DFT results

## Sr5TaSb3O15 in P3m1, #156
GGA-PBEsol results
remark: doubtful: the cell and its end members may not have kept one structure
Sr5Ta4O15–Sr5Sb4O15 mixing energy (P-3m1 endmembers as reference): -6.586 meV atom⁻¹

## diantimony trisulfide in P21/m, #11, two-dimensional crystal, 2 layers
DFT-LDA results
calculated band gap: 0.91 eV
experimental value: bulk Sb2S3 (orthorhombic): band gap 1.7 eV (0 K, approximate)

## Ir2Si in Fm-3m, (110) surface, 11.9 Å film
r²SCAN results
electron work function: 5.09 eV

## CSiGe2 in Pmn21, #31
HSE results
remark: doubtful: it includes the strain energy of another functional's geometry
formation enthalpy: 0.35 eV atom⁻¹

## Hf2TiSnS8 in P3m1, #156, H_i^{0} center, 36-atom cell
r2SCAN+D3(BJ) results
calculated width of the largest electronic gap close to E_F: 0.528 eV
calculated HOMO-LUMO energy gap ΔE_HL: 0.000 eV

## SrYPb6 in Fm-3m, Ag substituting for Pb, 1 in 24
r²SCAN results
mean density of states in a window of roughly ±0.4 eV centred on E_F: 0.429 states/eV per atom

## NiAu2Zn in P4/mmm, neutral Au-on-Zn antisite, 32-atom cell
GGA-PBEsol results
mean density of states in a window of roughly ±0.4 eV centred on E_F: 0.476 states/eV per atom

## CaZnPtGe2 in I-4m2, #119
PET-OMat-S (machine-learned potential) results
atomic volume: 19.2 A^3/atom

## Ti3TaAl2C2 in P3m1, (11-20) surface, 6.1 Å film
optB88-vdW results
mean density of states in a window of roughly ±0.2 eV centred on E_F: 0.660 states/eV per atom

## VSe2 in Cmce
v2-sregTM results
net spin moment: 0.33 μB/atom

## Zn6S3Se2Te in P3m1, neutral Te-on-Zn antisite (site 4 of 6), 36-atom cell
HSE results
calculated width of the largest electronic gap close to E_F: 1.359 eV
calculated HOMO-LUMO energy gap ΔE_HL: 1.359 eV

## In3BiSb2S6 in Cm, #8
r2SCAN+rVV10 results
ρ: 5.246 g cm⁻³
mean nearest-neighbour distance: 2.742 Å
unit-cell edge length a: 6.837 Å
unit-cell edge length b: 11.83 Å
length of lattice vector c: 8.069 Å
cell angle beta (conventional cell): 106.4 °

## Sc2Pd2Sn in P4/mbm, #127, Pb_Sn center, 1 in 6
r²SCAN results
unit-cell edge length a: 7.503 Å
length of lattice vector c: 3.386 Å
average bond length at the dopant site (14 nearest neighbors): 3.224 Å
relative variation of the volume per atom: 0.445 %

## CuAsF5 in C2/c
r2SCAN+D4 results
remark: not the ground state
formation enthalpy: -2.02 eV atom⁻¹

## V5W4Cr in P4/mmm, #123, (110) surface, 6.4 Å film
HSE results
calculated band gap: 0.00 eV

## TiTa3Nb2C3 in P3m1, neutral Nb-on-Ta antisite (site 3 of 3), 36-atom cell
GGA-PBEsol results
mean density of states in a window of roughly ±0.4 eV centred on E_F: 0.540 states/eV per atom